crystal & system & method & remark & result \\
\hline
mono-Cl-terminated Si(100)-(2×1) (one Cl bonded to each dimer atom) & etch step (*Ge)SiCl3 + HCl(g) → *GeH + SiCl4(g) (HCl breaking the last Si-Ge back bond; once the site has reacted with 2 Cl2; Ge in place of two of the site's Si neighbours), periodic surface cell, 1.18 nm² in area & r2SCAN+rVV10 & not checked against measurements; includes the strain of a crowded layer & adsorption energy before reaction (negative if bound) -0.21 eV \\
hydroxylated α-cristobalite SiO2(101) (4.9 OH/nm², single silanols) & etch step (*O)2SiF2 + PF5(g) → (*O)SiF3 + *OPF4 (PF5 breaking the Si-O back bond; once the site has reacted with 1 HF), simulation box with 1.63 nm² in-plane area & HSE06-D3(BJ)//r2SCAN+rVV10 with a ωB97M-V cluster correction & not checked against measurements & adsorption energy before reaction (negative if bound) -0.28 eV; reaction energy (from the separated reactants to the product) 0.37 eV \\
fluorinated β-Ga2O3(010) with 11.6 F/nm² & ligand transfer F* + Hhfac → hfac* + HF, which hands hfac to a top Ga atom (originally bonded to 3 F and 2 O), periodic surface cell, 1.37 nm² in area & rev-vdW-DF2//r2SCAN+rVV10 & not checked against measurements; the surface is metastable, as it has a lower form & adsorption energy before reaction (negative if bound) -1.11 eV; reaction energy (from the separated reactants to the separated products) -0.28 eV; reaction energy (from the separated reactants to the adsorbed products, before desorption) -1.00 eV; desorption energy of the gaseous product 0.72 eV; reaction energy (from the separated reactants to the separated products, in the surface's lowest form found) -0.43 eV \\
4H-SiC(000-1), otherwise H-terminated & reaction SiH2(g) + CH3* → CH2(SiH3)* (insertion in a surface bond) at a surface C atom, next to an H-covered C atom, in-plane cell area 0.98 nm² & rev-vdW-DF2//r2SCAN+rVV10 & not checked against measurements; a structure isn't fully relaxed & adsorption energy before reaction (negative if bound) -0.49 eV; reaction energy (from the separated reactants to the product) -2.22 eV \\